Task: estimate the r2SCAN meta-GGA result for Ca₃PtN (Pnma).
Answer: worst-axis ρ_0λ 25.9 ×10⁻¹⁶ Ω m²

Q: What does r2SCAN meta-GGA give for Ni₃Ga₂ (R3̄m)?
A: The mean Ni Bader volume is 11.7 Å^3 and the mean Ga Bader volume is 11.6 Å^3.

Task: estimate the r2SCAN meta-GGA result for Ti₄SnBiN₂ (P6̄m2).
Answer: main component V_zz of the EFG tensor at Sn -32.1 ×10²¹ V/m², Sn quadrupolar asymmetry parameter η_Q 0.00, main component V_zz of the EFG tensor at Bi -54.5 ×10²¹ V/m², Bi quadrupolar asymmetry parameter η_Q 0.00, abs(C_Q) for Bi 556 MHz and Bi NQR frequency ν_NQR (highest line) 92.7 MHz

Task: estimate the r²SCAN+rVV10 result for C₂H₈Cl₂MnN₄O₂ (Iba2).
Answer: N–H nearest-neighbor distance 1.01 angstrom, C–O nearest-neighbor distance 1.26 angstrom, Mn–O nearest-neighbor distance 2.09 angstrom and H–Cl nearest-neighbor distance 2.36 angstrom

Q: What does r2SCAN meta-GGA give for V₄W₅Mo (C2/m)?
A: The mean atomic volume is 14.8 Å^3/atom.

Task: estimate the r2SCAN meta-GGA result for MgAuZn (P6̄2m).
Answer: plasma energy 6.03 eV, √⟨v_F²⟩ 9.99 ×10⁵ m/s, resistivity–mean free path product (ρλ) 14.1 ×10⁻¹⁶ Ω m², smallest principal plasma frequency 5.89 eV, highest plasma frequency ω_p in any direction 6.31 eV and ρλ along the most favorable axis 12.6 ×10⁻¹⁶ Ω m²

Task: estimate the r²SCAN+U shifted to the HSE06 gap result for CoFeSbO₆ (P3̄1c).
Answer: calculated absorption threshold measured from the band-gap energy 0.05 eV, photon energy at which the direct absorption coefficient reaches 10 μm⁻¹ 2.46 eV, optical absorption coefficient for vertical transitions at a wavelength of 589 nm 2.5 per μm and theoretical maximum power conversion efficiency of a 0.5 μm thick solar cell from direct absorption 22.3 %

Task: estimate the r²SCAN+U result for LaCrO₄ (lanthanum chromate(V)) (P2₁/c).
Answer: main component V_zz of the EFG tensor at La 11.6 ×10²¹ V/m², La quadrupolar asymmetry parameter η_Q 0.48, abs(C_Q) for La 57.7 MHz, La NQR frequency ν_NQR (highest line) 12.1 MHz, main component V_zz of the EFG tensor at Cr -6.13 ×10²¹ V/m² and Cr quadrupolar asymmetry parameter η_Q 0.77

Task: estimate the r2SCAN meta-GGA result for CuIn₂PS₂ (I4̄m2).
Answer: rate of change of the band gap with pressure 44.6 meV/GPa, calculated volumetric deformation potential of the energy gap -3.17 eV, calculated volume deformation potential of the minimum direct band gap -3.17 eV and bulk modulus of elasticity 71.1 GPa

Q: What does r2SCAN meta-GGA give for GdScGeH (I4/mmm)?
A: The partial DOS of Gd 5d states at E_F per eV and Gd atom is 0.20, the partial DOS of Gd 4f states at E_F per eV and Gd atom is 0.028, the partial DOS of Sc 3d states at E_F per eV and Sc atom is 0.64, the partial DOS of Ge 4s states at E_F per eV and Ge atom is 0.006, the partial DOS of Ge 4p states at E_F per eV and Ge atom is 0.19 and the partial DOS of H 1s states at E_F per eV and H atom is 0.021.

Task: estimate the r2SCAN meta-GGA result for Ti₂VCoIr₂Al₂ (P4̄m2).
Answer: volume scaling exponent of the magnetic moment 0.64 and bulk modulus of elasticity 200 GPa

Task: estimate the r2SCAN meta-GGA result for Ni₆SbAs (P4/mmm).
Answer: number of electrons in occupied 4s states per As atom 1.7, centroid of the occupied As 4s PDOS (E_F = 0) -12.76 eV, number of electrons in occupied 4p states per As atom 3.7 and centroid of the occupied As 4p PDOS (E_F = 0) -5.77 eV

Q: What does r2SCAN meta-GGA give for Y₄AsPSe₂ (P2/m)?
A: The partial DOS of Y 4d states at E_F per eV and Y atom is 0.58, the partial DOS of As 4s states at E_F per eV and As atom is 0.003, the partial DOS of As 4p states at E_F per eV and As atom is 0.077, the partial DOS of P 3p states at E_F per eV and P atom is 0.063 and the partial DOS of Se 4p states at E_F per eV and Se atom is 0.077.

Q: What does r2SCAN meta-GGA give for HfPS (Immm)?
A: The partial DOS of Hf 5d states at E_F per eV and Hf atom is 0.25, the partial DOS of P 3p states at E_F per eV and P atom is 0.12 and the partial DOS of S 3p states at E_F per eV and S atom is 0.045.

Task: estimate the r²SCAN+rVV10 result for C₁₂H₂₀Cl₂N₂O₂Pd (P2₁).
Answer: E_f -0.25 eV/atom

Q: What does r²SCAN+rVV10 give for Rb₂Mg₃GeAs₄ (C222)?
A: The centroid of the occupied As 4s PDOS (E_VBM = 0) is -9.87 eV, the number of electrons in occupied 4p states per As atom is 4.4 and the centroid of the occupied As 4p PDOS (E_VBM = 0) is -1.78 eV.

Task: estimate the r²SCAN+rVV10 result for C₈H₄N₂S₂ (P2₁/c).
Answer: energy above hull (E_hull) 226 meV per atom, cohesive energy (E_coh) 5.34 eV/atom and mass per unit volume 1.75 g cm⁻³

Task: estimate the r²SCAN+U+rVV10 shifted to the HSE06 gap result for KVBr₄ (P1̄).
Answer: n(589 nm) at 48° from the b axis 1.90, RI at 589 nm (vibration direction 26° from a) 2.11 and n(589 nm) at 44° from c 2.20

Q: What does r2SCAN meta-GGA give for NaSc₃(H₂PO₃)₆(HPO₃)₂ (P1̄)?
A: The C24 is 15.7 GPa, the C25 is -3.6 GPa, the C26 is -7.2 GPa, the C34 is 1.5 GPa, the C35 is 8.0 GPa and the C36 is -4.6 GPa.

Q: What does r²SCAN with spin–orbit coupling give for C₁₄H₁₈O₁₂S₂Zn (P1̄)?
A: The spin splitting ΔE_VB is 0.00 meV, the VB spin-splitting coefficient α is 0.00 eV Å, the spin splitting Δ_CB is 0.00 meV and the spin-splitting strength α in the conduction band is 0.00 eV Å.

Task: estimate the r2SCAN meta-GGA result for the 99Ru Mössbauer spectrum of Ca₂CuRuO₆ (P2₁/c).
Answer: isomer shift (IS) at the Ru site relative to Ru metal 0.13 mm/s, Ru quadrupole coupling constant -0.23 mm/s, main component V_zz of the EFG tensor at Ru -3.02 ×10²¹ V/m² and Ru quadrupolar asymmetry parameter η_Q 0.29

Q: What does r2SCAN meta-GGA give for Ta₄InSiC₂ (P6̄m2) (remark: metallic, and in good metals electrons carry most of the heat)?
A: The ratio of bulk to shear moduli (K/G) is 2.03, the longitudinal sound velocity is 5.20 km s⁻¹, the speed of sound (transverse waves) is 2.83 km s⁻¹, the v_m is 3.16 km s⁻¹, the T_D is 385 K and the minimum lattice thermal conductivity is 1.0 W/(m·K).

Task: estimate the r²SCAN+rVV10 result for Sr₂CaSe₃ (Immm).
Answer: number of electrons in occupied 4p states per Se atom 5.5 and centroid of the occupied Se 4p PDOS (E_VBM = 0) -1.30 eV

Task: estimate the r²SCAN+rVV10 result for Tl₂Hg₂ZrCl₆ (C2/m).
Answer: Zr–Cl nearest-neighbor distance 2.47 angstrom, Tl–Cl nearest-neighbor distance 3.06 angstrom and Hg–Cl nearest-neighbor distance 3.44 angstrom